When an As_Si center (site 2 of 2) in 6R-CaSi2 (R-3m, #166) (1 in every 16 substituted) is calculated with DFT-PBEsol, the density of states within about 0.4 eV of the Fermi level is 0.267 states/eV per atom.
We ran DFT-PBE on a Ge_Sn center in cubic V6SnSb (Pm-3, #200) (1 in every 4 substituted) (remark: doubtful) and found that its density of states within about 0.4 eV of the Fermi level is 0.983 states/eV per atom.
We ran PBE+D3 on a Se_Bi center in tetragonal In2BiF (P4/nmm, #129) (12.5% Se doping) and found that its density of states within about 0.4 eV of the Fermi level is 0.281 states/eV per atom.
When Pb substituting for Zr in HfZrN2 (P4/mmm) (under +1% of biaxial strain in the (001) plane, 25% Pb) is calculated with revPBE, the density of states within about 0.4 eV of the Fermi level is 0.302 states/eV per atom.
When a Vac_Mg[0] center in rhombohedral MgSiAs2 (R-3m, #166) (supercell of 52 atoms) is calculated with vdW-DF-C09, the density of states within about 0.4 eV of the Fermi level is 0.398 states/eV per atom.
When a S_C center (site 1 of 4) in tetragonal Hf7ZrC8 (P4/mmm, #123) (12.5% S doping) is calculated with DFT-r2SCAN, the density of states within about 0.4 eV of the Fermi level is 0.177 states/eV per atom.
When a Zn_Al center in rhombohedral Li3Al2 (R-3m, #166) (25% Zn doping) is calculated with PW91, the density of states within about 0.4 eV of the Fermi level is 0.243 states/eV per atom.
When an As_O center in tetragonal CuO (P4_2/mmc, #131) (1 in every 16 substituted) is calculated with DFT-PBE, the density of states within about 0.4 eV of the Fermi level is 0.489 states/eV per atom.
When an Al_V[0] center in V2AlC MAX phase (supercell of 32 atoms) is calculated with DFT-PBEsol, the density of states within about 0.4 eV of the Fermi level is 0.514 states/eV per atom.
When a neutral Si vacancy in Ta2Si (I4/mcm) (24-atom cell) is calculated with DFT-PBEsol, the density of states within about 0.4 eV of the Fermi level is 0.684 states/eV per atom.
We ran r²SCAN+rVV10 on an As_Te center in trigonal Ti3Se4Te2 (P-3m1, #164) (1 in every 8 substituted) and found that its density of states within about 0.4 eV of the Fermi level is 0.346 states/eV per atom.
We ran PW91 on a Vac_Ge[0] center in trigonal GeSi2C2Sn (P3m1, #156) (supercell of 24 atoms) and found that its density of states within about 0.4 eV of the Fermi level is 0.191 states/eV per atom.